DFT results

| Crystal | System | Functional | Remark | Result |
|---|---|---|---|---|
| polar orthorhombic (Pca21) Hf0.5Zr0.5O2 with Zn on 3.12% of the cation sites and compensating vacancies on 1.56% of the O sites | (111) film at -2% biaxial strain, one quasi-random Zr16Hf15ZnO63 cell, uniform polarization reversal with the polar and spacer layers swapping roles | r2SCAN+rVV10 | - | volume per cation at the transition state 33.32 Å^3; calculated VBM–CBM gap (at the transition state) 4.2 eV |
| Al+V co-substituted ZrO$_{2}$ with the tetragonal P42/nmc structure (cation-site fractions: 3.12% Al, 3.12% V) | fully relaxed, single Zr$_{30}$AlVO$_{64}$ SQS | r2SCAN+rVV10 | - | V/N$_{cation}$ 33.45 Å^3 |
| Sr-doped polar orthorhombic Hf$_{0.75}$Zr$_{0.25}$O$_{2}$ (Pca2₁) with Sr on 3.12% of cation sites and charge-compensating vacancies on 1.56% of O sites | stress-free, one Hf$_{23}$Zr$_{8}$SrO$_{63}$ SQS, most favourable unconstrained ferroelectric reversal path identified in a cell of 32 f.u. | r2SCAN+rVV10 | - | volume per cation at the transition state 33.33 Å^3; calculated VBM–CBM gap (at the transition state) 4.2 eV |
| tetragonal (P42/nmc) HfO2 with Sr on 3.12% of the cation sites and Nb on 6.25% of the cation sites | stress-free, one quasi-random Hf29Nb2SrO64 cell | r2SCAN+rVV10 | the tetragonal cell is distorted, and is tetragonal only on average | V/N$_{cation}$ 33.28 Å^3 |